Calculated properties

hybrid DFT (HSE06) gives Cs3Tb2US6 (space group No. 12) (remark: 4f levels left out) a theoretical smallest direct gap of 0.80 eV. r2SCAN+U+rVV10 gives (NH3OH)2TiF6·2H2O (space group No. 14) a linear pressure coefficient of Eg of -36.6 meV/GPa, a theoretical derivative of the band gap with respect to ln V of 0.91 eV, a theoretical hydrostatic deformation potential of the lowest direct gap (dE/d ln V) of 0.93 eV and a bulk modulus −V(∂P/∂V) of 24.8 GPa. r2SCAN+rVV10 predicts that BaYPdTe3 (space group Cmcm) has an avg. Bader charge (Ba) of 1.38 e, an avg. Bader charge (Y) of 1.83 e, an avg. Bader charge (Pd) of -0.33 e and an avg. Bader charge (Te) of -0.96 e. DFT (r2SCAN) gives PtAu8Zn2 (space group No. 12) an avg. Bader charge (Pt) of -0.15 e, an avg. Bader charge (Au) of -0.16 e and an avg. Bader charge (Zn) of 0.70 e. r2SCAN+U shifted to the HSE06 gap predicts that Ag2CrF7 (space group No. 15) has an index of refraction at 589 nm along a principal axis tilted 9° from a of 0.99, a n (λ = 589 nm, E nearly ⊥ ab) of 1.72 and a b-axis refractive index at 589 nm of 2.20. DFT (r2SCAN) predicts that Y2ScZnN (space group No. 123) has a ΔHf of -0.97 eV/atom. DFT (r2SCAN) predicts that VCrMn2 (space group No. 123) has a spectral reflectance R(λ) at 450 nm of 47 %, a spectral reflectance R(λ) at 550 nm of 50 %, a spectral reflectance R(λ) at 633 nm of 46 % and a spectral reflectance R(λ) at 650 nm of 46 %. DFT (r2SCAN) gives Ca2PdPtGe4 (space group No. 38) a first-neighbor distance r(Pd–Ge) of 2.60 Å, a first-neighbor distance r(Pt–Ge) of 2.60 Å, a first-neighbor distance r(Ca–Pd) of 2.96 Å and a first-neighbor distance r(Ca–Pt) of 2.96 Å. r2SCAN+U predicts that CrZrSnO6 (space group No. 102) has a conduction-band effective mass of 9.60 m₀. r2SCAN+U predicts that KPuO2 (space group R-3m) has a cell volume per atom of 17.5 A^3/atom. DFT (r2SCAN) predicts that LaPdAuAl2 (space group No. 129) has a ρ × λ (worst axis) of 22.1 ×10⁻¹⁶ Ω m². DFT (r2SCAN) predicts that Y2AlSe (space group Cmcm) has a D(EF) of 0.42 per eV per atom. DFT (r2SCAN) predicts that SrIr4In8 (space group No. 139) has a plasma frequency of 4.11 eV, a Fermi-surface rms average of vF of 4.81 ×10⁵ m/s, a ρλ of 16.2 ×10⁻¹⁶ Ω m², a plasma frequency along the direction where it is lowest of 3.31 eV, a largest principal plasma frequency of 4.46 eV and a best-axis ρλ of 14.2 ×10⁻¹⁶ Ω m². DFT (r2SCAN) gives Ba3In2O5Cl2 (space group I4/mmm) an unsigned quadrupole coupling constant (QCC) of Cl of 3.87 MHz and a position of the highest-frequency peak in the chlorine NQR spectrum of 1.93 MHz. DFT (r2SCAN) gives LaRhIr (space group No. 74) a single-crystal elastic constant C44 of 71.7 GPa, a single-crystal elastic constant C55 of 72.2 GPa and a single-crystal elastic constant C66 of 40.2 GPa. r2SCAN+rVV10 predicts that Tl2ZrI4Br2 (space group No. 12) has an energy above hull (E_hull) of 15 meV atom⁻¹, an energy of cohesion of 3.23 eV/atom, a density ρ of 5.88 g/cm³ and a formation energy with SOC of -1.022 eV/atom. DFT (r2SCAN) predicts that Na2Ag3F8 (space group No. 2) has a mh* at 15° from [11−1] of 5.9 m₀, a mh* at 24° from [1−11] of 29 m₀ and a mh* at 15° from [011] of 44 m₀. r2SCAN+rVV10 predicts that K2SrCdBiSb (space group No. 26) has an average Bader volume of K of 23.8 Å3, an average Bader volume of Sr of 21.8 Å3, an average Bader volume of Cd of 27.8 Å3, an average Bader volume of Bi of 56.1 Å3 and an average Bader volume of Sb of 50.5 Å3. DFT (r2SCAN) gives MoFeRuZn (space group No. 216) a volume scaling exponent of the magnetic moment of 1.69 and a bulk modulus −V(∂P/∂V) of 202 GPa. DFT (r2SCAN) gives AgReCl6 (space group No. 148) an electric field gradient Vzz at Cl of 14.8 ×10²¹ V/m², an asymmetry parameter η of the Cl EFG tensor of 0.39, an unsigned quadrupole coupling constant (QCC) of Cl of 29.2 MHz and a position of the highest-frequency peak in the chlorine NQR spectrum of 15.0 MHz. r2SCAN+rVV10 predicts that C11H6F5NO2 (space group No. 2) has a cell volume per atom of 10.1 A^3/atom. r2SCAN+U+rVV10 gives CsRbMnBr4 (space group No. 11) an average Bader volume of Cs of 40.2 Å3, an average Bader volume of Rb of 28.8 Å3, an average Bader volume of Mn of 14.6 Å3 and an average Bader volume of Br of 42.7 Å3. DFT (r2SCAN) gives BaSrAu10 (space group No. 47) an electric field gradient Vzz at Ba of 10.4 ×10²¹ V/m², an asymmetry parameter η of the Ba EFG tensor of 0.02, an unsigned quadrupole coupling constant (QCC) of Ba of 59.1 MHz, a position of the highest-frequency peak in the barium NQR spectrum of 29.6 MHz, an electric field gradient Vzz at Sr of 6.18 ×10²¹ V/m² and an asymmetry parameter η of the Sr EFG tensor of 0.01. DFT (r2SCAN) gives Co3Ir (space group No. 65) a real part of the relative permittivity at 633 nm of -7.6 and an imaginary permittivity ε″ at 633 nm of 26. DFT (r2SCAN) predicts that Pa3As4 (space group I-43d) has a D(EF) of 1.31 per eV per atom. DFT (r2SCAN) predicts that Rb3LuSi2O7 (space group No. 194) has a mn* parallel to the (001) plane of 0.59 m₀ and an electron effective mass along [001] of 0.48 m₀. r2SCAN+rVV10 predicts that Ti5S8 (space group No. 8) has an average Bader volume of Ti of 9.1 Å3 and an average Bader volume of S of 23.7 Å3. DFT (r2SCAN) predicts that Sr2PdCmO6 (space group P21/c) has a theoretical Eg (insulating spin channel) of 2.13 eV. DFT (r2SCAN) gives Nb2W3Mo4 (space group No. 164) a D(EF) of 0.43 per eV per atom. DFT (r2SCAN) predicts that Ti4AuZn (space group No. 123) has a ΔHf of -0.28 eV/atom. r2SCAN+rVV10 gives BaHgBr6 (space group No. 10) a conduction-band effective mass along the [10−1] axis of 0.26 m₀, an electron effective mass along b of 1.7 m₀ and a conduction-band effective mass along the [101] axis of 4.8 m₀. DFT (r2SCAN) predicts that HfTi2Ru3 (space group No. 123) (remark: metallic, and in good metals electrons carry most of the heat) has a K/μ of 1.99, a longitudinal speed of sound of 5.93 km/s, a sound velocity vT (shear mode) of 3.25 km/s, a Debye velocity of 3.63 km/s, a T_Debye of 436 K and a lower limit of lattice thermal conductivity of 1.1 W/(m K).